RPBE on r2SCAN geometries predicts that sodium diffusing by the vacancy mechanism in trigonal Al3Ni2 in P-3m1, #164 (on Ni's site, paired with a vacancy of Ni) (remark: not checked against measurements; the host rearranges differently round the pair and the lone vacancy; in the lowest pair an atom of Al has filled the Ni vacancy and left its own site empty) has a solute–vacancy binding energy (positive = attractive) of 1.20 eV.

RPBE on r2SCAN geometries predicts that silver diffusing by the vacancy mechanism in orthorhombic Ni2Si in Pnma, #62 (on Ni's site, paired with a vacancy of Ni, axes b < a < c) (remark: not checked against measurements) has a solute–vacancy binding energy (positive = attractive) of 0.21 eV.

optB86b-vdW on r2SCAN geometries predicts that bismuth diffusing by the vacancy mechanism in hexagonal B2Ti in P6/mmm, #191 (on Ti's site, paired with a vacancy of Ti) (remark: not checked against measurements; may not be converged with the cell's size) has a solute–vacancy binding energy (positive = attractive) of 0.78 eV.

DFT-r2SCAN predicts that Re migration by the vacancy mechanism in RhAl in Pm-3m (on Al's site, paired with a vacancy of Al) (remark: not checked against measurements) has a solute–vacancy binding energy (positive = attractive) of 0.07 eV.

PBEsol on r2SCAN geometries gives Mg migration by the vacancy mechanism in Pd2Si in P-62m (on Pd's site, paired with a vacancy of Pd) (remark: not checked against measurements) a solute–vacancy binding energy (positive = attractive) of 0.09 eV.

RPBE on r2SCAN geometries predicts that rhodium diffusing by the vacancy mechanism in cubic HfN in Fm-3m, #225 (on N's site, paired with a vacancy of N) (remark: not checked against measurements) has a solute–vacancy binding energy (positive = attractive) of 0.02 eV.